Computed values

Task: estimate the rev-vdW-DF2 result for GaSCl in Amm2, orthorhombic (+1.5% biaxial (001) strain at constant perpendicular cell length).
Answer: hole conductivity effective mass (directional harmonic mean) 1.754 mₑ, strain-induced change in total energy 1.909 meV/atom and mean in-plane stress (negative in compression) 1.024 GPa